Simulation summary

Q: What does r2SCAN-D4//ωB97X-D3(BJ) give for the gas-phase ion-pair formation e⁻ + HfCpH → HfCp⁺ + H⁻ + e⁻ (remark: not checked against measurements; a ground state's spin is unsure; a structure keeps a stray imaginary mode)?
A: The thermochemical threshold E_th(0 K) is 8.32 eV.

Task: estimate the a mean-field microkinetic model on r2SCAN+rVV10//rev-vdW-DF2 (worse than guessing on published processes) result for thermal ALD of molybdenum films on Mo(321) from MoO₂Br₂, with SiH₄ as the second reactant (doses: 10 Pa for 2 s then 100 Pa for 10 s, with 5 s purges) (remark: this model missed its lab check; every site acts as a step edge in the model; some by-products' volatility is assumed; saturation is unsure, as dense layers rebuild the surface; no growth of Mo, with solid SiO2 favoured; that may be false, as this functional puts deposition too far uphill).
Answer: net growth per cycle (GPC) of Mo at 100 °C 0.00 atoms/nm², net growth per cycle (GPC) of Mo at 200 °C 0.00 atoms/nm², net growth per cycle (GPC) of Mo at 300 °C 0.00 atoms/nm² and net growth per cycle (GPC) of Mo at 400 °C 0.00 atoms/nm²

Task: estimate the RPBE on r2SCAN+rVV10 geometries result for a shorted capacitor of polar (Pca21) Hf0.5Zr0.5O2 (111) between Ru(0001) electrodes (6 cation planes thick, ordered alloy, at -2% biaxial strain, hcp Ru strained to fit the film, abrupt single-domain model, polarization counted from cubic fluorite) (remark: not checked against measurements).
Answer: internal electric field along the film normal (positive along the polarization) 1.4 MV/cm

Q: What does HSE06 give for Ag_Zn in zinc oxide (charge +1, spin 1, about Cs symmetry, nucleus: Zn with 4 O at 1.95 to 2.01 Å, 3.41 Å from the atom with the most spin, mean of 2 alike) (remark: the isotropic part lacks core polarization)?
A: The ⁶⁷Zn Fermi contact parameter a is -5.88 MHz and the ⁶⁷Zn dipolar hyperfine coupling T (A∥ = a_iso + 2T) is -0.63 MHz.

Q: What does rev-vdW-DF2//r2SCAN+rVV10 give for the reaction Hf(NMe2)4 → Hf(NMe2)3* + NMe2* (Hf(NMe2)4 = tetrakis(dimethylamido)hafnium) at a full inhibitor layer of (dimethylamino)dimethyl(octyl)silane (bound by SiMe2(nOct)(NMe2) → SiC12H28N* + ½ H2; 1.3 per nm²) on Cu(111) (clean surface) (simulation cell cross-section 1.48 nm²) (remark: not checked against measurements; an unconfirmed saddle; the inhibitors move aside, over an unknown barrier)?
A: The ΔE‡ relative to the separated reactants is 0.70 eV and the surface reaction barrier starting from the adsorbed state is 1.38 eV.

Q: What does RPBE//rev-vdW-DF2 give for Ir(111) with an adlayer of P atoms (cell cross-section 1.03 nm^2)?
A: The average formation energy per adsorbate at a coverage of 1.0 nm⁻², relative to gas-phase PH₃ and H₂ is -1.91 eV, the average formation energy per adsorbate at a coverage of 3.9 nm⁻², relative to gas-phase PH₃ and H₂ is -1.83 eV, the average formation energy per adsorbate at a coverage of 5.8 nm⁻², relative to gas-phase PH₃ and H₂ is -1.67 eV, the average formation energy per adsorbate at a coverage of 7.8 nm⁻², relative to gas-phase PH₃ and H₂ is -1.47 eV, the average formation energy per adsorbate at a coverage of 9.7 nm⁻², relative to gas-phase PH₃ and H₂ is -1.21 eV and the average formation energy per adsorbate at a coverage of 11.6 nm⁻², relative to gas-phase PH₃ and H₂ is -0.91 eV.

Q: What does HSE06-D3(BJ)//r2SCAN+rVV10 give for the etch step (*O)2SiF2 + HF(g) + NH3(g) → (*O)SiF3 + *OH + NH3(g) (HF breaking the Si-O back bond, with NH3 as the proton's relay; once the site has reacted with 1 HF) on α-cristobalite SiO₂(101) surface with a coverage of 4.9 F/nm² (supercell cross-section 1.63 nm²) (remark: the saddle covers only a later part of the step)?
A: The calculated band gap of the thin slab at the transition state, including surface states is 7.82 eV.

Q: What does HSE06 on r2SCAN geometries give for an O atom (bonded to 2 Ga and 1 Zn; 3.17 Å from the defect) at interstitial H (charge -1; as H on metal; nearest metals Zn at 1.6 Å, Zn at 1.8 Å, Ga at 2.8 Å, Ga at 3.0 Å and In at 3.1 Å) in InGaZnO₄ quenched into the amorphous state at 3 K ps⁻¹ (remark: such values missed their lab check; a learned potential made the glass; usually not the lowest form at this charge)?
A: The electric quadrupole coupling constant C_Q of the O-17 nucleus is -5.11 MHz.

Q: What does B3LYP-D4/C-PCM with 12 explicit outer waters give for the aqueous [Ga(C₃H₁₀N₂)(H₂O)₄]³⁺ ion (octahedral, singlet, ligand bound by 2 amine N; ligand, in any protonation state: 1,3-diaminopropane)?
A: The d_av(Ga–N_amine) is 2.056 Å, the average Ga–O distance to the coordinated water molecules is 2.031 Å, the number of H-bonds donated to outer-shell waters is 10 and the number of H-bonds accepted from outer-shell waters is 3.

Task: estimate the r2SCAN-D4//ωB97X-D3(BJ) result for ion-pair dissociation of gaseous Ti(SH) into Ti⁺ and SH⁻ by electron impact (remark: not checked against measurements).
Answer: thermochemical threshold E_th(0 K) 7.81 eV

Task: estimate the PBEsol ΔSCF on r2SCAN+rVV10 geometries result for a surface Ti atom (bonded to 5 N, and to N of the adsorbate; 0.2 Å above the adsorbate-free surface's top heavy atom) beside the adsorbed product of the step SiMe3(NMe2) → SiMe3* + NMe2* on bare (100) face of TiN (adsorbed at a surface density of 0.86 × 10¹⁴ per cm²) (remark: its lab check passed, but had no case like this; its calibration, in a metal, may not carry over; the product may have lower forms).
Answer: titanium 2p3/2 electron binding energy below the Fermi level after calibration against a single experimental peak 455.11 eV

Q: What does LAK on r2SCAN geometries give for Te-doped Si (Fd-3m, 3.12 at.% substitutional Te, 1.5×10²¹ cm⁻³) (periodic charge-neutral doping, pristine r2SCAN lattice constants, SOC not included) (remark: the same calculation in HSE06 missed its lab check; the mass is rough, as the band is strongly mixed)?
A: The optical m* for n-type carriers is 0.406 m_e and the ħω_p is 3.24 eV.

Q: What does r2SCAN give for La-doped zinc-blende GaN (33.3% of cations replaced) (zero stress, one Ga₃₂La₁₆N₄₈ special quasirandom structure (SQS)) (remark: not checked against measurements; sensitive to the k-mesh or electronic state)?
A: The energy relative to the wurtzite-type (B4) structure is 40.6 meV per formula unit.

Task: estimate the r2SCAN result for an O atom (neighbours Ga at 1.85 Å (which has 4 O), Ga at 1.88 Å (4 O), In at 2.09 Å (5 O); 2.36 Å from the defect) at interstitial H (charge 0; as H on metal; nearest metals Ga at 2.0 Å, Ga at 2.7 Å, Ga at 2.8 Å, Ga at 3.0 Å and Ga at 3.1 Å) in amorphous InGaO_x (In/Ga = 1/2) (remark: a learned potential made the glass; this form is never the stable one in HSE06).
Answer: s-projected atomic spin population (PAW sphere) 0.005 electrons and atomic p spin population (PAW sphere) 0.040 electrons

Q: What does ωB97M-V//ωB97X-D3(BJ) give for gaseous TiF4(OH2) (name: aquatetrafluorotitanium) (remark: not checked against measurements)?
A: The vertical IE is 13.71 eV, the VEA is 0.39 eV, the AEA (anion consists of loosely bound fragments) is 1.76 eV and the VDE (anion optimizes to a loose complex of fragments) is 3.31 eV.

Q: What does r2SCAN give for V_O near the a-SiO₂/a-InGaZnO₄ interface (5.9 Å into the amorphous SiO2 from interface 2, total charge 0, reaction: Si-Si + HF → Si-F + H-Si) (remark: one path at one site in one model; may include a change elsewhere in the stack; the reactants have a lower arrangement; not checked against measurements)?
A: The initial-state energy relative to the isolated neutral site and gas-phase HF is -0.26 eV.

Task: estimate the r2SCAN ΔSCF on r2SCAN+rVV10 geometries result for an N atom (in C8H24N4Ta; bonded to 2 C and Ta) of the adsorbed product of the step Ta(NMe2)5 → Ta(NMe2)4* + NMe2* on bare Ru(0001) slab (adsorbed at a surface density of 0.99 × 10¹⁴ per cm²) (remark: its lab check passed, but had no case like this; the product may have lower forms; the hole is probably overscreened in this small cell; a charge-transfer final state, so the main line may lie higher).
Answer: nitrogen 1s electron binding energy below the Fermi level after calibration against a single experimental peak 398.23 eV

Q: What does rev-vdW-DF2//r2SCAN+rVV10 give for the reaction H* + H* → H2(g) (recombinative desorption) at the two atoms of one dimer (Ga-H and P-H) on otherwise clean mixed-dimer GaP(001)-(2×4) surface (periodic surface cell, 2.36 nm²) (remark: not checked against measurements; the surface rearranged as it relaxed)?
A: The reaction energy to the separated products is 0.40 eV, the energy of reaction to the adsorbed products (desorption not included) is 0.37 eV and the product desorption energy is 0.04 eV.

Q: What does r2SCAN + Boltzmann transport with a constant mean free path give for Rh₂CaSi₂ [I4/mmm] (r²SCAN geometry) (remark: not checked against measurements)?
A: The [ρ(B) − ρ(0)]/ρ(0) (orbital, B ⊥ J, mean of three axes, Bλ = 100 T nm) is 0.57 %, the [ρ(B) − ρ(0)]/ρ(0) (orbital, B ⊥ J, mean of three axes, Bλ = 1000 T nm) is 16 %, the orbital magnetoresistance with field parallel to current (average of three axes, B times mean free path = 100 T nm) is 0.16 % and the orbital magnetoresistance with field parallel to current (average of three axes, B times mean free path = 1000 T nm) is 7.8 %.

Task: estimate the r2SCAN-D4//ωB97X-D3(BJ) result for the gas-phase dissociation nPr → CH3CH2CH + H (parent molecule: propyl radical) (remark: not checked against measurements; a ground state's spin is unsure).
Answer: ΔE_diss(0 K) 4.47 eV

Q: What does r2SCAN+rVV10 give for layered hexagonal (held flat) AlN with Sc on 50% of the cation sites (stress-free, one quasi-random Al24Sc24N48 cell)?
A: The average Bader charge per Al atom is 2.50 e, the average Bader charge per Sc atom is 1.88 e and the average Bader charge per N atom is -2.19 e.

Q: What does HSE06//r2SCAN+rVV10 give for the reaction HF(g) → HF(surface, split or whole) on initially bare monoclinic HfO2(-111), after adsorbing 3.1 HF per nm² (1.31 nm² cell) (remark: not checked against measurements; a rebuilt layer, which a real surface needn't reach)?
A: The ΔE_r averaged over coverage from 0 to this value is -1.84 eV and the mean energy change of the reaction on going from 1.5 nm⁻² to this coverage is -1.79 eV.

Task: estimate the r2SCAN result for Cu at the coincidence interface of Al(111) with Al2-terminated α-Al2O3(0001) (substituting on the most compressed Al site, one solute atom per 0.83 nm², matched at 3:1 surface cells, rotated by 30°, Al2O3 strained by 2.8% and 2.8%) (remark: not checked against measurements; an idealized interface, with no sites tried inside the Al2O3; the interface's composition is only metastable).
Answer: segregation energy ΔE_seg from a bulk Al substitutional site (negative if bound) 0.08 eV

Task: estimate the r2SCAN result for As substituting for Si at the coincidence interface of tetragonal MoSi2(110) with Ta-terminated WC-type TaN(0001) (one solute atom per 0.71 nm², matched at 4:9 surface cells, rotated by 0.1°, TaN strained by 2.8% and 2.5%) (remark: this method missed its lab check; an idealized interface, with no sites tried inside the TaN; the host has moments that may be an artifact; the conductor would break within itself first).
Answer: Rice-Wang strengthening energy per solute atom (positive = strengthening, negative = embrittling), solute remaining on the MoSi₂ surface -0.79 eV and solute effect on work of separation, ΔW_sep per unit area, solute on the MoSi₂ cleavage surface -0.18 J m-2